Computed values

Pd3Cu2 [P4/mmm] by DFT (r2SCAN) => shear modulus 45 GPa, Young's modulus 124 GPa
Sr3Mn2O6 [I4/mmm] by DFT (r2SCAN) => net magnetic moment 0.00 μB per atom
cubic scandium dodecaboride by RPA on RPBE's orbitals, for r2SCAN+rVV10's lowest face => surface energy by the RPA 2.68 J/m²
Fe5Pd7 [C2/m] by DFT (r2SCAN) => formation energy -0.11 eV per atom
TaNbO4 [I41/a] by hybrid DFT (HSE06) => calculated least direct gap 1.43 eV
MgPd2In3 [Fd-3m], (100) surface by the study of adsorption in HSE06+D4 (starting from r2SCAN's structures) => adsorption energy of C by HSE06+D4 4.033 eV, adsorption energy of CH3 by HSE06+D4 0.61 eV, adsorption energy of C less that of CH3 by HSE06+D4 3.42 eV
beta-magnesium molybdate by DFT (r2SCAN) => shear modulus 34 GPa, Young's modulus 92 GPa
In3GaO6 [R-3], interstitial H (H_i) by the study of a defect (r2SCAN, against HSE06's band edges) => defect's formation energy in mid-gap, under the growth that favours it -0.22 eV
AlGeSe [R-3m] by vdW-DF-cx => calculated least direct gap 0.71 eV
In2Te2Se [Cc] by hybrid DFT (HSE06) => calculated least direct gap 1.68 eV, calculated band gap with spin-orbit coupling 1.48 eV
Gd5Y3O12 [I212121] by hybrid DFT (HSE06) => calculated least direct gap 5.33 eV
ZrOsSi(001) slab [Pnma] by DFT (r2SCAN) => work function 3.15 eV